Calculated properties

## tetragonal AgKTe(100) surface (P4/nmm), 9.4-Å-thick slab
r²SCAN+D4 results
CBM depth below vacuum: 2.28 eV

## thortveitite-type Ge2In2O7(110) surface (C2/m), 10.5-Å-thick slab
HSE06@PBE results
CBM depth below vacuum: 5.37 eV

## trigonal Ca2F6Sr(10-10) surface (P-3m1), 6.8-Å-thick slab
PBEsol results
CBM depth below vacuum: 1.51 eV

## trigonal ordered InAs0.5Sb0.5(11-20) surface (P3m1), 8.9-Å-thick slab
HSE06 results
CBM depth below vacuum: 3.69 eV

## alpha-PbO2-type GeO2 (Pbcn), (100) surface, 8.6 Å film
LAK results
CBM depth below vacuum: 6.23 eV

## rhombohedral ordered Li3Sb0.5As0.5(10-10) surface (R-3m), 6.5-Å-thick slab
vdW-DF-C09 results
CBM depth below vacuum: 2.61 eV

## rhombohedral AlCdInO4(11-20) surface (R3m), 8.4-Å-thick slab
WC results
CBM depth below vacuum: 4.78 eV

## SiS2, sheet
PBE results
CBM depth below vacuum: 3.17 eV

## monoclinic ordered Hf0.5Zr0.5O2(010) surface (P2_1/m), 3.6-Å-thick slab
PBE0@PBE results
CBM depth below vacuum: 1.35 eV

## ordered SnSe1.25S0.75, 2D slab
PBE results
remark: doubtful
CBM depth below vacuum: 5.39 eV

## ZrGeO4 (I41/a), (001) surface, 8.0 Å film
HSE06@PBE results
CBM depth below vacuum: 3.32 eV

## rhombohedral Sb2Se2Te (R3m), 2D slab, 2-layer stack
LDA results
remark: doubtful
CBM depth below vacuum: 5.10 eV